Formula & System & Theory & Remark & Result \\
\hline
bare (100)-oriented silicon surface with asymmetric dimers in a primitive (2×2) pattern & S atom (in C2H5S; bonded to C, and to Si of the surface) of reacted EtSH (split into C2H5S (on Si) and H (on Si)), θ = 0.85 nm⁻² & PBEsol ΔSCF on r2SCAN+rVV10 geometries & its lab check passed, but had no case like this; other products may be lower & S 2p3/2 core-electron binding energy (CEBE) from the adsorbate-free substrate's vacuum level on a scale anchored to one measured line 167.19 eV \\
clean Cu(111) surface & S atom (bonded to H and C, and to Cu of the surface) of intact adsorbed BuSH, θ = 1.14 nm⁻² & RPBE ΔSCF on r2SCAN+rVV10 geometries & its lab check passed, but had no case like this & binding energy E$_b$ of the sulfur 2p3/2 level with respect to the Fermi energy after calibration to one experimental line 163.62 eV \\
half-monolayer (2×1) phase of O in triply coordinated sites on Mo(110) & S atom (bonded to 3 O and C) of intact adsorbed MeSO3H, θ = 0.89 nm⁻² & r2SCAN ΔSCF on r2SCAN+rVV10 geometries & its lab check passed, but had no case like this; at best metastable, as a reacted form is lower & binding energy E$_b$ of the sulfur 2p3/2 level with respect to the Fermi energy after calibration to one experimental line 168.64 eV \\
zinc-blende ZnS(110), with one H2S for each top Zn, a third of them split into SH and H & - & r2SCAN ΔSCF on r2SCAN+rVV10 geometries & its lab check passed, but had no case like this; the surface is metastable, as it has a lower form & S 2p3/2 binding energy (interior line, about 6 Å deep, referenced to the vacuum level, calibrated to one measured line) 166.37 eV \\
gaseous butanethiol (BuSH) & S atom (bonded to H and C), in the isolated-molecule limit & PBEsol ΔSCF on r2SCAN+rVV10 geometries & - & S 2p3/2 core-electron binding energy (CEBE) relative to vacuum after calibration to a single measured line 169.08 eV; S 2p3/2 binding energy shift relative to S bonded to 2 H in gas-phase H$_2$S -1.12 eV \\
clean Ru(0001) surface & S atom (in OS; bonded to O, and to 2 Ru of the surface) of reacted SOCl2 (split into OS (on Ru) and 2 × Cl (on Ru)), θ = 0.99 nm⁻² & PBEsol ΔSCF on r2SCAN+rVV10 geometries & other products may be lower & binding energy E$_b$ of the sulfur 2p3/2 level with respect to the Fermi energy after calibration to one experimental line 162.91 eV \\
bare α-Al2O3(0001) & S atom (bonded to 2 H, and to Al of the surface; donating an H bond to O) of intact adsorbed H2S, coverage 0.73 per nm² & HSE06 ΔSCF on r2SCAN+rVV10 geometries & its lab check passed, but had no case like this; at best metastable, as a reacted form is lower & S 2p3/2 core-electron binding energy (CEBE) from the adsorbate-free substrate's vacuum level on a scale anchored to one measured line 170.06 eV \\
clean Co(0001) surface & S atom (bonded to 3 Co of the surface) of reacted H2S (split into S (on Co) and 2 × H (on Co)), θ = 1.19 nm⁻² & PBEsol ΔSCF on r2SCAN+rVV10 geometries & other products may be lower & binding energy E$_b$ of the sulfur 2p3/2 level with respect to the Fermi energy after calibration to one experimental line 161.12 eV \\